the InGaP2(110) surface (Pmc2_1) (10.3 Å film) was studied in GGA-PBEsol, where its electron affinity χ equals 3.89 eV.

Within r2SCAN meta-GGA, a neutral molybdenum-on-sulfur antisite (Mo_S) (next to 1 Re and 2 Ta) in a sheet of TaMoReS6 (27-atom cell) (remark: doubtful) is found to have an electron affinity χ of 4.79 eV.